Computed values

| Compound | Symmetry | Method | Calculated smallest direct gap [eV] | Calculated Eg (with SOC) [eV] |
|---|---|---|---|---|
| FeV₃Sb₂P₆O₂₄ | P1, #1 | DFT-HSE06 | 2.37 | 2.36 |